formula, symmetry, case, method, remark, result
grossite (CaAl₄O₇), -, point defect Oᵢ, r²SCAN with HSE06 band edges, further charges may be stable, "ZPL energy for electron capture by the -1 charge state 2.92 eV; lattice reorganization energy λ (e⁻ capture, initial q = -1) 2.62 eV; average phonon energy ⟨ħω⟩ for electron trapping at a defect of charge -1 64 meV; classical electron capture barrier for charge state -1 0.01 eV"
YSc₂In₃Se₆, C2/m, point defect Zr(Sc), r²SCAN+rVV10 with HSE06 band edges, -, "ZPL energy for electron capture by the +1 charge state 0.43 eV; lattice reorganization energy λ (e⁻ capture, initial q = +1) 0.14 eV; PL peak position for radiative electron capture by the +1 charge state 0.28 eV; full width at half maximum of the emission band at room temperature for electron capture at charge +1 0.20 eV"
YBi(PO₄)₂, I4̄m2, point defect Zr(Y), r²SCAN with HSE06 band edges, -, zero-phonon transition energy for hole capture by the q = 0 defect 4.47 eV; structural relaxation energy after a defect of charge 0 captures a hole 1.09 eV; average phonon energy ⟨ħω⟩ for hole trapping at a defect of charge 0 83 meV; lower limit on the Huang–Rhys factor for hole capture by a center of charge 0 13.2; classical activation energy for non-radiative capture of a hole by the defect with charge 0 2.61 eV; vertical emission energy for radiative hole capture by the 0 state 3.38 eV
MgSnN₂, I4̄2d, point defect Mg(Sn), r²SCAN with HSE06 band edges, further charges may be stable, "ZPL energy for electron capture by the -1 charge state 0.77 eV; lattice reorganization energy λ (e⁻ capture, initial q = -1) 0.41 eV; average phonon energy ⟨ħω⟩ for electron trapping at a defect of charge -1 55 meV; lower-bound estimate of the Huang–Rhys parameter S for electron trapping in charge state -1 7.4; classical electron capture barrier for charge state -1 0.08 eV"
Ca3In2Si3O12, Ia-3d, Al on Si's site, r²SCAN with HSE06 band edges, further charges may be stable, "ZPL energy for electron capture by the 0 charge state 4.04 eV; lattice reorganization energy λ (e⁻ capture, initial q = 0) 1.44 eV; average phonon energy ⟨ħω⟩ for electron trapping at a defect of charge 0 57 meV; lower-bound estimate of the Huang–Rhys parameter S for electron trapping in charge state 0 25.0; classical electron capture barrier for charge state 0 1.18 eV; PL peak position for radiative electron capture by the 0 charge state 2.61 eV"
GaAl₂P₃, Cc, point defect Co(Ga), r²SCAN with HSE06 band edges, further charges may be stable, "ZPL energy for electron capture by the 0 charge state 1.75 eV; lattice reorganization energy λ (e⁻ capture, initial q = 0) 0.12 eV; PL peak position for radiative electron capture by the 0 charge state 1.62 eV; full width at half maximum of the emission band at room temperature for electron capture at charge 0 0.19 eV"
Zn2SnO4, P4122, "O vacancy, site 8d at 0.01 0.26 0.76", DD-RSH-CAM, further charges may be stable, zero-phonon transition energy for hole capture by the q = +1 defect 3.43 eV; structural relaxation energy after a defect of charge +1 captures a hole 1.29 eV; average phonon energy ⟨ħω⟩ for hole trapping at a defect of charge +1 49 meV; lower limit on the Huang–Rhys factor for hole capture by a center of charge +1 26.1; classical activation energy for non-radiative capture of a hole by the defect with charge +1 0.89 eV; vertical emission energy for radiative hole capture by the +1 state 2.14 eV
Bi₂GeTe₄, R3̄m, point defect V(Bi), r²SCAN+rVV10 with HSE06 band edges, further charges may be stable, "ZPL energy for electron capture by the +3 charge state 0.60 eV; lattice reorganization energy λ (e⁻ capture, initial q = +3) 0.37 eV; average phonon energy ⟨ħω⟩ for electron trapping at a defect of charge +3 13 meV; lower-bound estimate of the Huang–Rhys parameter S for electron trapping in charge state +3 29.4; classical electron capture barrier for charge state +3 0.04 eV"
KGeO(PO₄), Pna2₁, "point defect C(O), site 4a at 0.11 0.81 0.53", r²SCAN with HSE06 band edges, -, "ZPL energy for electron capture by the +2 charge state 3.63 eV; lattice reorganization energy λ (e⁻ capture, initial q = +2) 1.55 eV; average phonon energy ⟨ħω⟩ for electron trapping at a defect of charge +2 116 meV; lower-bound estimate of the Huang–Rhys parameter S for electron trapping in charge state +2 13.4; classical electron capture barrier for charge state +2 0.70 eV; PL peak position for radiative electron capture by the +2 charge state 2.08 eV"
cubic Pb2SmAl3O8, Pn-3m, Sm-on-Pb antisite, r²SCAN with HSE06 band edges, "further charges may be stable; The perfect crystal gains by a distortion that a defect or a carrier set off in another calculation, so it is probably unstable at 0 K, and these numbers are for the undistorted form", zero-phonon transition energy for hole capture by the q = 0 defect 3.47 eV; structural relaxation energy after a defect of charge 0 captures a hole 1.21 eV; average phonon energy ⟨ħω⟩ for hole trapping at a defect of charge 0 34 meV; lower limit on the Huang–Rhys factor for hole capture by a center of charge 0 35.2; classical activation energy for non-radiative capture of a hole by the defect with charge 0 1.06 eV; vertical emission energy for radiative hole capture by the 0 state 2.26 eV
orthorhombic ZnSiN₂, Pna2₁, point defect Li(Zn), DD-RSH-CAM, further charges may be stable, "ZPL energy for electron capture by the 0 charge state 4.30 eV; lattice reorganization energy λ (e⁻ capture, initial q = 0) 0.99 eV; average phonon energy ⟨ħω⟩ for electron trapping at a defect of charge 0 77 meV; lower-bound estimate of the Huang–Rhys parameter S for electron trapping in charge state 0 12.9; classical electron capture barrier for charge state 0 2.76 eV; PL peak position for radiative electron capture by the 0 charge state 3.31 eV"
tungstenite (WS₂), P6₃/mmc, point defect Cᵢ, DFT-HSE06, -, "ZPL energy for electron capture by the 0 charge state 0.81 eV; lattice reorganization energy λ (e⁻ capture, initial q = 0) 0.49 eV; average phonon energy ⟨ħω⟩ for electron trapping at a defect of charge 0 28 meV; lower-bound estimate of the Huang–Rhys parameter S for electron trapping in charge state 0 17.4; classical electron capture barrier for charge state 0 0.05 eV"
Bi3SbO7, P-1, "N on O's site, site 2i at 0.09 0.93 0.27", r²SCAN with HSE06 band edges, -, "ZPL energy for electron capture by the 0 charge state 2.62 eV; lattice reorganization energy λ (e⁻ capture, initial q = 0) 0.65 eV; average phonon energy ⟨ħω⟩ for electron trapping at a defect of charge 0 57 meV; lower-bound estimate of the Huang–Rhys parameter S for electron trapping in charge state 0 11.6; classical electron capture barrier for charge state 0 1.48 eV; PL peak position for radiative electron capture by the 0 charge state 1.96 eV"
BaSiF₆, R3̄m, point defect Cr(Si), r²SCAN with HSE06 band edges, "Its formation energy is below zero at every Fermi level, so either the crystal takes up this defect in bulk, or a competing phase that would limit it isn't listed", "ZPL energy for electron capture by the 0 charge state 6.23 eV; lattice reorganization energy λ (e⁻ capture, initial q = 0) 1.38 eV; average phonon energy ⟨ħω⟩ for electron trapping at a defect of charge 0 66 meV; lower-bound estimate of the Huang–Rhys parameter S for electron trapping in charge state 0 20.9; classical electron capture barrier for charge state 0 4.25 eV; PL peak position for radiative electron capture by the 0 charge state 4.85 eV"
BiZn₂VO₆, P1̄, "point defect Bi(Zn), site 2i at 0.28 0.91 0.59", r²SCAN with HSE06 band edges, further charges may be stable, "ZPL energy for electron capture by the +2 charge state 3.14 eV; lattice reorganization energy λ (e⁻ capture, initial q = +2) 0.73 eV; average phonon energy ⟨ħω⟩ for electron trapping at a defect of charge +2 66 meV; lower-bound estimate of the Huang–Rhys parameter S for electron trapping in charge state +2 11.2; classical electron capture barrier for charge state +2 1.98 eV; PL peak position for radiative electron capture by the +2 charge state 2.41 eV"
Sr₂GeO₄, Pna2₁, "point defect N(O), site 4a at 0.25 0.51 0.36", r²SCAN with HSE06 band edges, -, "ZPL energy for electron capture by the 0 charge state 2.87 eV; lattice reorganization energy λ (e⁻ capture, initial q = 0) 1.11 eV; average phonon energy ⟨ħω⟩ for electron trapping at a defect of charge 0 52 meV; lower-bound estimate of the Huang–Rhys parameter S for electron trapping in charge state 0 21.2; classical electron capture barrier for charge state 0 0.70 eV; PL peak position for radiative electron capture by the 0 charge state 1.76 eV"